{"compound": "Si substituting for Cu at the (211) twin boundary in θ-CuAl2", "system": "1.36 solute atoms/nm²", "method": "DFT (r2SCAN)", "remark": "may include another fault beside the boundary", "closest Si-Cu approach [Å]": 2.33, "closest Si-Al approach [Å]": 2.61, "q_Bader(Si solute) [e]": -1.49, "Δδn (normal expansion, relative to clean GB) [Å]": 0.00}
{"compound": "gas-phase dissociation AlF3(NCMe)⁻ → AlF2(NCMe) + F⁻", "system": "NCMe: acetonitrile", "method": "ωB97M-V//ωB97X-D3(BJ)", "remark": "not checked against measurements", "energy of dissociation at 0 K [eV]": 4.82}
{"compound": "Ti–O bond cleavage in Ti(OH)3-OTi(OH)3 (a cluster model of TiO2) by HCl in aqueous solution", "system": "3 additional explicit water molecules, 1 M preassociated etchant, incoming ligand binds to the metal first", "method": "r2SCAN-D4/SMD//B3LYP-D4", "remark": "this method missed its lab check; the change with temperature is unreliable; the metal has fewer neighbors than in many solids, so may react far more easily than its film; the metal may hold too few waters; ωB97M-V's barriers on metals are below measured ones; forms with a further bridge, which can be much lower, were left out", "log10(k_Eyring/s⁻¹) per bond at 80 °C with 1 mol/L pre-associated etchant": 5.1}
{"compound": "aqueous conversion of [Ni(C6H6O7)(H2O)3] (octahedral, triplet, ligand bound by 1 alcohol OH and 2 carboxyl O, protonated at carboxyl O and coordinated alcohol O) to [Ni(C6H6O7)(H2O)4] (octahedral, triplet, ligand bound by 1 alcohol OH and 1 carboxyl O, protonated at carboxyl O and coordinated alcohol O)", "system": "balanced by liquid water; ligand, in any protonation state: citrate", "method": "r2SCAN-D4/SMD//B3LYP-D4 with no outer waters", "remark": "not checked against measurements", "change in standard Gibbs free energy at 25 °C [kJ/mol]": 15.9}
{"compound": "zinc-blende Si0.5Ge0.5", "system": "Ni atom occupying a Si lattice site, atomically ordered alloy, net magnetization 1 μB/cell (q = -1), 2 μB/cell (q = -2)", "method": "DFT (r2SCAN)", "remark": "the spin is unsure", "configuration-coordinate difference ΔQ between the q = -1 and q = -2 equilibrium geometries [amu^½ Å]": 1.79, "largest atomic displacement between the -1 and -2 charge states [Å]": 0.07}
{"compound": "reaction SiHCH2CHCH2* → CH2CHCH2* + SiH* on Si-terminated MnP-type RhSi(011) (axes b < a < c)", "method": "harmonic transition-state theory on rev-vdW-DF2", "remark": "this method missed its lab check on barriers", "log10 of the forward rate constant in s⁻¹ at 200 °C": 9.4, "log10 of the forward rate constant in s⁻¹ at 300 °C": 10.3, "log10 of the forward rate constant in s⁻¹ at 400 °C": 10.9, "log10 of the reverse reaction rate per site in s⁻¹ at unit coverages and 300 °C": 11.5}
{"compound": "an isolated pair of neutral Na and Al atoms", "system": "lowest electronic state found, head-on collision, by centre-of-mass energy", "method": "scalar-relativistic ωB97M-V", "remark": "not checked against measurements", "r_min at 1 eV [Å]": 2.114, "r_min at 3 eV [Å]": 1.807, "r_min at 10 eV [Å]": 1.372, "r_min at 30 eV [Å]": 1.050, "r_min at 100 eV [Å]": 0.788, "r_min at 300 eV [Å]": 0.568}
{"compound": "rutile TiO2 supercell (8 formula units) containing 1 oxygen vacancy and 1 Mg substituting for Ti", "system": "lowest-energy config. found, fully strained (101) epi film on IrO2, SG P1, ideal rutile a, b, c axes", "method": "DFT (LDA)", "remark": "not checked against measurements; for one orientation of the dopants; undoped rutile TiO2 comes out much too soft; includes local shifts around the defects", "average polar displacement of Ti along a [Å]": 0.002, "average polar displacement of Ti along b [Å]": 0.005, "c component of the average Ti polar displacement [Å]": 0.091}
{"compound": "NiSi", "space_group": "Pnma", "system": "dissolved Mo, rich limits set by the pure elements or spontaneous vacancies, ignoring other compounds", "method": "PBEsol on r2SCAN geometries", "remark": "not checked against measurements", "equilibrium Ea for interstitial diffusion from the ground-state site, Ni-rich [eV]": 3.56, "equilibrium Ea for interstitial diffusion from the ground-state site, Si-rich [eV]": 4.74}
{"compound": "ZrH⁺ formation from gas-phase ZrHCl (e⁻ + ZrHCl → ZrH⁺ + Cl + 2e⁻)", "method": "r2SCAN-D4//ωB97X-D3(BJ)", "remark": "not checked against measurements", "thermochemical onset at 0 K [eV]": 11.97}
{"compound": "diffusion of the Sc vacancy along the coincidence interface of Al3Sc(111) with Ru(0001)", "system": "domain matching at 3:13 surface unit cells, 16.1° twist, Ru carrying strains of 2.7% and 2.7%", "method": "DFT (r2SCAN)", "remark": "this method missed its lab check; an idealized interface", "barrier height for diffusive migration along [10-1] [eV]": 2.06, "barrier height for diffusive migration along [-12-1] [eV]": 2.06, "lowest-direction migration energy relative to bulk [eV]": -1.82, "migration barrier in the easiest direction minus the bulk's, plus the segregation energy [eV]": -2.62}
{"compound": "isolated Ta atom on defective free-standing ML 1H-MoS2 (one V_S, upper S sublayer)", "system": "as adsorbed, bottom-side approach", "method": "r2SCAN+rVV10", "Bader charge of Ta [e]": 1.46, "Hirshfeld magnetic moment of Ta [μ_B]": 0.10, "net magnetic moment (spin) [μ_B]": 1, "d_min(Ta–S) [Å]": 2.30, "d_min(Ta–Mo) [Å]": 2.33}
{"compound": "aqueous cleavage of the Si-O bond of Si(OSi(OH)3)F2-OSi(OH)3 (a cluster model of SiO2) by H3PO4", "system": "3 extra explicit H2O, [etchant] = 1 M, associative alternative to the lowest pathway found", "method": "ωB97M-V/C-PCM//B3LYP-D4", "remark": "this method missed its lab check", "Gibbs free energy barrier at 25 °C (largest rise from the reactants or any preceding minimum) [kJ/mol]": 54.8}
{"compound": "the gas-phase dissociation Ru(CO)4(PMe3) → Ru(CO)4 + PMe3", "method": "B2GP-PLYP-D3(BJ)//ωB97X-D3(BJ)", "remark": "not checked against measurements", "bond dissociation energy D_0 [eV]": 2.20}
{"compound": "a-InGaZnO (In:Ga:Zn = 3:2:1)", "system": "O atom (neighbours In at 2.11 Å (which has 5 O), In at 2.11 Å (4 O), In at 2.16 Å (6 O); 2.92 Å from the defect) at an O vacancy (charge +1; the missing O was bonded to 2 In and 1 Ga; nearest metals In at 1.8 Å, In at 2.1 Å, Ga at 2.3 Å, In at 3.0 Å and Ga at 3.4 Å)", "method": "HSE06 on r2SCAN geometries", "remark": "a learned potential made the glass; it may ionize in a larger cell; this form is never the stable one in HSE06", "s contribution to the local spin moment in the PAW sphere [electrons]": 0.006, "p component of the local spin magnetization in the PAW sphere [electrons]": 0.066}
{"compound": "the reaction HCN* → CN* + H* on Si-terminated tetragonal MoSi2(112)", "method": "rev-vdW-DF2", "remark": "this method missed its lab check", "transition-state level on the energy profile, with the gas-phase reactant as zero [eV]": -0.33}